Calculated properties

According to PBEsol, polar orthorhombic (Pca21) Hf0.5Zr0.5O2 with Tb on 12.5% of the cation sites and compensating vacancies on 3.12% of the O sites (stress-free, one quasi-random Hf14Zr14Tb4O62 cell, single domain, axis 1 the long one and 3 along the polarization as counted from fluorite) (remark: not checked against measurements) has a 31 component of the piezoelectric stress tensor e of 0.09 C/m², a 32 component of the piezoelectric stress tensor e of -1.04 C/m², a 15 component of the piezoelectric stress tensor e of 0.24 C/m² and a 24 component of the piezoelectric stress tensor e of 0.77 C/m². According to r2SCAN, wurtzite GaN co-doped with Ca (16.7% of cation sites) and Si (16.7% of cation sites) ((0001) film at -2% biaxial strain, one quasi-random Ga32Ca8Si8N48 cell, single domain) (remark: not checked against measurements) has a 31 component of the piezoelectric stress tensor e of -0.66 C/m², a 15 component of the piezoelectric stress tensor e of -0.44 C/m² and a clamped-film piezoelectric coefficient e$_{31}$,f of -0.72 C/m². At the LDA level, wz-ZnO with Sc and compensating vacancies on 4.17% and 2.08% of the cation lattice sites, respectively (stress-free, one quasi-random Zn45Sc2O48 cell, single domain) (remark: not checked against measurements) shows a 31 component of the piezoelectric stress tensor e of -0.40 C/m², a 15 component of the piezoelectric stress tensor e of -0.50 C/m² and a clamped-film piezoelectric coefficient e$_{31}$,f of -2.39 C/m². At the r2SCAN level, polar orthorhombic (Pca21) Hf0.5Zr0.5O2 with Gd on 6.25% of the cation sites and compensating vacancies on 1.56% of the O sites ((001) film at -3% biaxial strain, one quasi-random Hf15Zr15Gd2O63 cell, single domain, axis 1 the long one and 3 along the polarization as counted from fluorite) (remark: not checked against measurements) shows a 31 component of the piezoelectric stress tensor e of -0.53 C/m², a 32 component of the piezoelectric stress tensor e of -1.90 C/m², a 15 component of the piezoelectric stress tensor e of 0.06 C/m² and a 24 component of the piezoelectric stress tensor e of 0.85 C/m².